DFT results

When interstitial Cu in Ta4N3 (space group I4/mmm) (vacancy-ordered rock-salt structure) is calculated with r2SCAN (remark: not checked against measurements; the ideal crystal is unstable in this method), the Cu defect formation energy (reference: elemental bulk Cu) is 3.44 eV.